| formula | symmetry | system | method | remark | substitution energy E_sub [eV] |
|---|---|---|---|---|---|
| orthorhombic Sr2CaNAs | Imma, orthorhombic | C_As center, site fraction 1/6 | PET-OMat-S (machine-learned potential) | - | 5.6 |
| Bi2Te3-type diindium tritelluride | - | I_Te center (6-fold site), site fraction 1/21 | SG4 | doubtful: it includes the strain energy of another functional's geometry | -0.1 |